Computed values

* Ca4Pt7Ge6 (Im-3m, No. 229): DFT (r2SCAN) plasma frequency 2.80 eV, rms Fermi velocity 3.48 ×10⁵ m/s, resistivity times mean free path 25.1 ×10⁻¹⁶ Ω m²
* MgCr2O2(PO4)2 (Fddd, No. 70): r2SCAN+U site moments (Cr) 1.84 μB
* CeNi (Cmcm, No. 63): DFT (r2SCAN) colour CIELAB (L*) 79, colour CIELAB (a*) 1, colour CIELAB (b*) 0.00, colour CIELAB (C*) 1
* Cs2Pr2ZrSe6 (C2/m): r2SCAN+rVV10 mean Bader charge (Cs) 0.80 e, mean Bader charge (Pr) 1.88 e, mean Bader charge (Zr) 2.10 e, mean Bader charge (Se) -1.24 e
* MnSb2F12 (P-1, No. 2): r2SCAN+U+rVV10 mean Bader basin volume (Mn) 9.9 Å³, mean Bader basin volume (Sb) 8.3 Å³, mean Bader basin volume (F) 14.5 Å³
* NbPt4Zn3 (P4/mmm): DFT (r2SCAN) mean Bader charge (Nb) 1.23 e, mean Bader charge (Pt) -0.79 e, mean Bader charge (Zn) 0.64 e
* Ca2In8Al (P4/mmm, No. 123): DFT (r2SCAN) permittivity at 633 nm (ε1) -23, permittivity at 633 nm (ε2) 18
* Sn3As2Te6 (R-3m, No. 166): r2SCAN+rVV10 electrons per atom (filled shells, Sn 5s) 1.8, band centre from the valence band top (filled shells, Sn 5s) -6.46 eV, electrons per atom (filled shells, Sn 5p) 2.0, band centre from the valence band top (filled shells, Sn 5p) -4.17 eV, electrons per atom (filled shells, As 4s) 1.9, band centre from the valence band top (filled shells, As 4s) -11.14 eV